DFT results

RPBE predicts that Al solute diffusion along the fcc-Ir Σ7 (321)/[$\bar{1}$11] symmetric tilt GB (remark: the same calculation in r2SCAN missed its lab check) has an activation energy including any defect formation (along [-111]) of 2.38 eV, an activation energy including any defect formation (along [1-45]) of 2.50 eV, an activation energy in the easiest direction minus the bulk's of -1.47 eV and an activation energy in the easiest direction minus the bulk's, plus the segregation energy of -1.60 eV.
HSE06 on r²SCAN geometries gives a Zn atom (bonded to 4 O at 1.94 to 2.02 Å) (the higher in coupling of 2 such) in amorphous Ga-Zn-O with Ga:Zn = 1:5 (quenched structure 6, no defects) (remark: such values missed their lab check; a learned potential made the glass) a quadrupole coupling C_Q of ⁶⁷Zn of 13.9 MHz.
r²SCAN + T-matrix and Boltzmann transport predicts that B at the O position in ZnInGaO$_{4}$ (R3m, no. 160) (ordered model, (3 Ga + 1 Zn)-coordinated O site, charge +3, B relaxed off the site, like an interstitial beside a vacancy, no free-carrier scattering, 1e20 defects/cm³, 300 K, relaxation-time approximation) (remark: this method missed its lab check on dopants that give free carriers; the defect's scattering is probably a little low; the real, disordered material conducts heat much less well; its structure depends on the supercell's size) has a phonon frequency (below which 50% of the heat is carried) of 1.2 THz and a phonon mean free path (below which 50% of the heat is carried) of 360 nm.
r²SCAN ΔSCF on r²SCAN+rVV10 geometries predicts that an F atom (in C5H2F6O2; bonded to C; one of 6 alike) of reacted hexafluoroacetylacetone (enol) (inserted into a surface Si-Si bond) on NH$_{2}$- and H-passivated Si(100)-2×1 (one of each per dimer, NH$_{2}$ lining one side of the row and H the other) (adsorbed at a surface density of 0.85 × 10¹⁴ per cm²) (remark: not checked against measurements; other products may be lower) has a core-level F 1s binding-energy shift (relative to F bonded to C in gaseous Hhfac, a mean over 6 such atoms) of -2.29 eV, an initial-state part of the F 1s shift (relative to F bonded to C in gaseous Hhfac, a mean over 6 such atoms) of -0.81 eV and a final-state (screening) part of the F 1s shift (relative to F bonded to C in gaseous Hhfac, a mean over 6 such atoms) of -1.48 eV.
harmonic transition-state theory on RPBE//rev-vdW-DF2 gives chlorine loss from adsorbed Si$_{2}$Cl$_{6}$ (Si$_{2}$Cl$_{6}$* → SiCl$_{2}$SiCl$_{3}$* + Cl*) on the Si-terminated C54-TiSi$_{2}$(111) slab carrying 3.7 preadsorbed N(CH$_{3}$)$_{2}$/nm² (supercell area of 1.36 nm²) (remark: the barrier may be too low, as DFT didn't follow the whole path; may be too fast, as any rise to the separated fragments isn't counted) a log10 of the reaction probability per collision from the gas (300 °C, if the layer doesn't block it) of -15.5.
PBEsol on HSE06 geometries gives Ge at the Si position neighboring O at the C position in 4H-SiC (4H polytype, charge +1, spin 1/2, on the hexagonal site of C and the quasi-cubic site of Si, about Cs symmetry, nucleus: Si with 4 C at 1.86 to 1.89 Å, 2.96 Å from the atom with the most spin) (remark: the isotropic part lacks core polarization) an isotropic ²⁹Si hyperfine coupling a of -13.8 MHz and an axial ²⁹Si hyperfine coupling b (A∥ = a + 2b) of -1.39 MHz.
HSE06-D3(BJ)//r²SCAN+rVV10 gives the reaction Si3H8(g) → Si3H7* + H* (dissociative adsorption) at two bonded surface atoms (bare Ge and bare Ge) on Ge(110) surface with its remaining dangling bonds terminated by H (1.36 nm² supercell) (remark: not checked against measurements) an adsorption energy before reaction (negative if bound) of -0.75 eV and a reaction energy (from the separated reactants to the product) of -2.05 eV.
DD-RSH-CAM predicts that Pt at an interstitial site in ordered Ga$_{0.125}$Al$_{0.875}$N (Cm, no. 8) (ordered phase of the alloy) (remark: a further charge may be stable; a lower state may be missing; this method missed its lab check) has a highest stable charge of 4 e and a lowest stable charge of -2 e.
optB88-vdW//rev-vdW-DF2 predicts that AlH3(N(CH3)3) adsorbed on Mo(110) precovered with 3.6 N(CH3)2 per nm² (1.12 nm² cell) (remark: the same calculation in rev-vdW-DF2 missed its lab check on clean surfaces; the layer rearranges into a higher form than its reference, and a lower one may exist; it may split as it lands) has an adsorption energy (negative if bound) of -2.20 eV.
RPBE//r²SCAN+rVV10 predicts that the reaction MeOH → OMe* + H* (dissociative adsorption) on bare InAs(110) facet (1.57 nm² supercell) (remark: r2SCAN+rVV10 missed its lab check on barriers) has an activation barrier (from the adsorbed state) of 1.45 eV, a transition-state energy (relative to the separated reactants) of 1.13 eV and a reverse barrier of 0.38 eV.
transition-state theory on PBEsol gives In_1 on Pd(111) (remark: the same calculation in r2SCAN+rVV10 missed its lab check on barriers; only a scale, as the barrier is under 3 kT) a rate per path of hopping in the easiest direction (250 °C) of 1.5e+11 s⁻¹ and a rate per path of hopping in the easiest direction (400 °C) of 2.4e+11 s⁻¹.
r²SCAN+rVV10 gives the band of the scissor of NH2 bonded to Si (3 modes per cell) at the reacting site before the step N-H* + RuCp2 → N-Ru(C5H5)* + CpH on β-Si$_{3}$N$_{4}$(0001) surface terminated with 6.0 NH$_{2}$ and 6.0 NH per nm² (1.5 nm² surface cell) (remark: such values missed their lab check in r2SCAN+rVV10) a harmonic wavenumber (intensity-weighted mean) of 1530 cm-1 and a harmonic wavenumber with D in place of H of 1147 cm-1.
transition-state theory on RPBE gives a single Y adatom on Ni(111) (remark: the same calculation in r2SCAN+rVV10 missed its lab check on barriers; only a scale, as the barrier is under 3 kT) a rate per path of hopping in the easiest direction (25 °C) of 1.2e+11 s⁻¹, a rate per path of hopping in the easiest direction (100 °C) of 1.9e+11 s⁻¹, a rate per path of hopping in the easiest direction (250 °C) of 3.4e+11 s⁻¹ and a rate per path of hopping in the easiest direction (400 °C) of 4.6e+11 s⁻¹.
HISS gives interstitial molecular N$_{2}$ in amorphous In$_{2}$O$_{3}$ (averaged over void-adjacent sites) (remark: a learned potential made the glass; not checked against measurements; a lower hop is often missed; one hop doesn't show how mobile it is; the sites that gave a value needn't be typical) a lowest single-hop barrier (charge 0, N2 moves to another place) of 1.51 eV.
r²SCAN+rVV10 + spin-orbit coupling predicts that N on S's site in free-standing monolayer 1T-SnS2 (remark: such values missed their lab check) has a transition level above valence band (+2/0) of -0.12 eV, a transition level below conduction band (+2/0) of 2.08 eV and a transition level relative to the vacuum level (+2/0) of -7.23 eV.
TASK on r²SCAN geometries gives InGaZnO$_{4}$ (R3m) doped with zirconium to 4.9×10²⁰ atoms/cm³ (4% of the indium sites) (non-SOC calculation, crystal with distinct Ga and Zn layers, ordered array of charge-neutral dopants, undoped lattice constants from r2SCAN) (remark: the same calculation in HSE06 missed its lab check) a calculated change in the band gap on doping (between the host-like band edges) of 0.013 eV.